At the r2SCAN level, gillardite (Cu3Ni(OH)6Cl2) shows a theoretical E_g (direct) of 1.32 eV.
At the PBEsol level, Zr2PPo (#166) shows a formation energy from the elements of -1.06 eV per atom.
At the G0W0 with the Bethe-Salpeter equation (from r²SCAN) level, Na2SrSnSe4 (#42) shows a lowest zero-momentum exciton energy E_X (G0W0/BSE) of 3.04 eV and a theoretical electron–hole binding energy counted in the optical gap E_opt of 0.32 eV.
According to HSE06, Rb2MgGeBr6 (P21/c) has a theoretical band gap of 3.79 eV.
At the r2SCAN level, RhPdP3Se (#7) shows a mean atomic volume of 16.2 Å³ per atom.
At the r2SCAN level, Hf3Zr3TcBi2 (#189) shows a formation energy from the elements of -0.35 eV per atom.
According to r²SCAN+rVV10, BaCl4 (#141) has a formation energy from the elements of -1.68 eV per atom.
At the r2SCAN level, La2IO6Cl (#18) shows a ρ_calc of 5.40 g cm⁻³, an energy relative to competing phases of 9 meV atom⁻¹ and a cohesive energy E_c of 4.92 eV per atom.